First-principles data

1. HgZn4SeTe4 in R3m: TM (remark: doubtful: it includes the strain energy of another functional's geometry) formation energy -0.30 eV per atom
2. HfTiSi$_4$ in #22: PET-OMAD-S (machine-learned potential) formation energy -0.61 eV per atom